We ran transition-state theory on r²SCAN+rVV10 on (2,4-dimethylpentadienyl)(ethylcyclopentadienyl)ruthenium adsorbed on a full inhibitor layer of ethanol (bound by EtOH → C2H5O* + ½ H2; 6.7 per nm²), less one molecule per cell, on bare TiN(100) (1.78 nm² cell) (remark: not checked against measurements; with estimated vibrations) and found that its log10 k_des (k_des in s⁻¹) for desorption of the intact molecule at 150 °C is 11.7.
We ran DD-r²SCAN on interstitial Ti in 4H-SiC (P63mc) (net spin 0 μB at charge +4 and 1 μB at charge +3) (remark: an unsure charge correction; such values missed their lab check) and found that its vertical emission energy for radiative capture of an electron by the defect in charge state +4 is 2.75 eV and its vertical absorption energy for exciting a valence band electron to the defect at charge +4 is 0.75 eV.
We ran ωB97M-V//ωB97X-D3(BJ) on the gas-phase dissociation ScCl3(NH3) → ScCl2(NH3) + Cl (remark: not checked against measurements) and found that its D_0 is 5.23 eV.
When a free-standing 0.46 nm thick (111) film of Al (Fm-3m) (2 atomic layers) is calculated with RPBE on rescaled r²SCAN geometries (remark: this method missed its lab check on elements' work functions), the work function is 4.11 eV.
When an ordered monolayer of the amine C18H39N (R-NH2 → RNH2*, R = octadecyl) on adsorbate-free Cu₂O(111) (3.23 molecules per nm², 1 per cell) is calculated with rev-vdW-DF2 (remark: this kind of calculation missed its lab check; such tilts were far too large; a non-stoichiometric surface may be more stable; includes a rearrangement of the surface), the cant angle of the chains from the surface normal is 53 °.
We ran r²SCAN+rVV10 on the reaction O(surface) + Cl2(g) → 2 Cl(surface) + 1/2 O2(g) on Cl-substituted rutile TiO₂(110) (initially bare, 1.7 O/nm² replaced, 2 Cl per O) (1.15 nm² cell) (remark: not checked against measurements; a rebuilt layer, which a real surface needn't reach; sensitive to the slab's thickness) and found that its mean ΔE_rxn from zero up to this coverage is -0.71 eV.
We ran LAK on r²SCAN geometries on an O atom (bonded to 2 In and 1 Zn; 3.38 Å from the defect) at interstitial H (charge -1; as H on metal; nearest metals Zn at 1.7 Å, Zn at 1.8 Å, Zn at 3.5 Å, Ga at 3.6 Å and In at 3.7 Å) in amorphous InGaZnO4 of low density (5.24 g/cm³) (remark: such values missed their lab check; a learned potential made the glass; usually not the lowest form at this charge; includes a lasting rearrangement of the glass) and found that its NQCC C_Q for ¹⁷O is 4.81 MHz.
When the reaction cyclo[C(CH2CH3)(O)CHCHCHCH]* → (EtCp)* + O* on Rh(111) is calculated with optB88-vdW//rev-vdW-DF2 (remark: not checked against measurements), the energy change of the surface reaction, each species adsorbed on its own is -1.00 eV.
When dissociative electron capture by gaseous SiBr₂I₂ to give SiBrI₂ + Br⁻ is calculated with CCSD(T)//ωB97X-D3(BJ) (remark: not checked against measurements), the thermochemical threshold Eth(0 K) is 0.34 eV.
We ran r²SCAN+rVV10 on a free-standing (101) film of 4 cation layers cut from polar orthorhombic (Pca21) ZrO2 (polar axis c, 1×2 cell, with 1 × (O²⁻ added on the positive face and O²⁻ taken off on the negative face) per 74 Å² cell) (remark: not checked against measurements; it may have no barrier to the lower form; only metastable) and found that its interlayer separation Δz between cation planes 1 and 2 (plane 1 at the positive polar surface) is 1.655 Å, its interlayer separation Δz between cation planes 2 and 3 (plane 1 at the positive polar surface) is 1.891 Å and its interlayer separation Δz between cation planes 3 and 4 (plane 1 at the positive polar surface) is 1.694 Å.
We ran r²SCAN+rVV10 on SiF4 adsorbed on chlorinated monoclinic HfO2(-111), with 2.3 terminal Cl and 6.9 bridging Cl per nm² (coverage 0.76 per nm², intact) and found that its distortion energy of the surface on adsorption is 0.00 eV, its adsorbate distortion energy is 0.01 eV, its interaction term of the adsorption energy, with adsorbate and surface in their deformed geometries is -0.30 eV, its nonlocal dispersion contribution to the adsorption energy is -0.17 eV, its adsorption-induced change in zero-point energy is 0.01 eV and its top harmonic vibrational wavenumber of the adsorbate is 1030 cm⁻¹.
We ran r²SCAN+rVV10 on a 180° ferroelectric domain wall lying in the (101̄0) plane of wurtzite Al₀.₆₆₇Sc₀.₁₆₇Y₀.₁₆₇N (the zigzag inversion boundary IDB*, one random arrangement of 216 sites) and found that its a_single-domain is 3.307 Å and its c-axis length of the single-domain crystal is 5.067 Å.